| Compound | Symmetry | Case | Theory | Result |
|---|---|---|---|---|
| CuPt-ordered Ga0.5Al0.5As | - | (0001)-plane biaxial strain: +0.75% | PBEsol | elastic strain energy 1.115 meV/atom; mean in-plane stress (negative in compression) 1.164 GPa |
| Hf2Pt2ZnHg | C2/m | +1.6% biaxial strain in the (001) plane | r2SCAN | V/N 18.2 A^3/atom |